Calculated properties

When C$_{6}$H$_{8}$N$_{2}$O$_{2}$ (P2$_{1}$/c) ((001) biaxial strain, ε = +1.2%) is calculated with r2SCAN+D4, the hole mass (harmonic mean over directions) is 2.953 m_e.